First-principles data

When a Cl atom (bonded to B, and to Hf of the surface) of intact adsorbed BCl3 on hydroxylated m-HfO2(001) slab with 7.6 bridge-bonded OH per nm² of surface (coverage 0.95 per nm²) is calculated with r2SCAN ΔSCF on r2SCAN+rVV10 geometries (remark: not checked against measurements), the Cl 2p3/2 BE shift (reference: Cl attached to B in BCl3 vapor) is -2.50 eV, the Cl 2p3/2 binding-energy shift excluding final-state relaxation, relative to Cl bound to B in gaseous BCl3 is -0.89 eV and the screening contribution to the Cl 2p3/2 binding energy shift with respect to Cl bound to B in gaseous BCl3 is -1.61 eV.